First-principles data

BaY2NiO5 (Immm, #71) by HSE06 (remark: without scattering by spins) => lattice thermal conductivity along a at 300 K by the Boltzmann equation in HSE06 3.57 W/(m K), lattice thermal conductivity along b at 300 K by the Boltzmann equation in HSE06 2.82 W/(m K), lattice thermal conductivity along c at 300 K by the Boltzmann equation in HSE06 2.33 W/(m K), mean lattice thermal conductivity with one isotope of each element at 300 K by the Boltzmann equation in HSE06 2.91 W/(m K), lattice thermal conductivity in its best direction at 300 K by the Boltzmann equation in HSE06 3.57 W/(m K)
Mg6SeS5 (C2/m, #12) by HSE06 => lattice thermal conductivity along a at 300 K by the Boltzmann equation in HSE06 6.02 W/(m K), lattice thermal conductivity along b at 300 K by the Boltzmann equation in HSE06 5.67 W/(m K), lattice thermal conductivity along c at 300 K by the Boltzmann equation in HSE06 6.06 W/(m K), free path beyond which half of the heat is carried at 300 K by the Boltzmann equation in HSE06 38.1 nm, mean lattice thermal conductivity with one isotope of each element at 300 K by the Boltzmann equation in HSE06 5.92 W/(m K), share of the heat-carrying phonons' scattering that is by four-phonon collisions at 300 K by the Boltzmann equation in HSE06 10.5 %